First-principles data

## 4H-SiC, Ti_Si–Cl_C complex, 4H polytype, charge +1, spin 1, on the quasi-cubic site of C and the quasi-cubic site of Si, about Cs symmetry, nucleus: Ti with 4 C at 1.96 to 2.38 Å, 1 Cl at 2.41 Å and 1 Si at 2.63 Å, part of the defect and with the most spin
HSE06 results
remark: transition-metal guests' couplings missed their lab check; the ground state is unsure; much of the isotropic part may be the PAW potential's error; the orbital term is left out, and may be large
⁴⁷Ti hyperfine matrix eigenvalue with the smallest absolute value: 11.9 MHz
intermediate-magnitude principal value of the ⁴⁷Ti hyperfine tensor: 12.0 MHz
largest-magnitude principal value of the ⁴⁷Ti hyperfine tensor: 30.6 MHz
core-polarization (CP) term of the ⁴⁷Ti contact hyperfine interaction: 22.2 MHz

## rutile TiO2, V_O–Mg_Ti complex, charge +1, spin 1/2, about C1 symmetry, nucleus: Ti with 6 O at 1.87 to 2.10 Å, 4.54 Å from the atom with the most spin, mean of 2 alike
HSE06 results
remark: this charge is never the stable one
⁴⁷Ti hyperfine matrix eigenvalue with the smallest absolute value: 0.04 MHz
intermediate-magnitude principal value of the ⁴⁷Ti hyperfine tensor: 0.06 MHz
largest-magnitude principal value of the ⁴⁷Ti hyperfine tensor: -0.66 MHz
core-polarization (CP) term of the ⁴⁷Ti contact hyperfine interaction: -0.02 MHz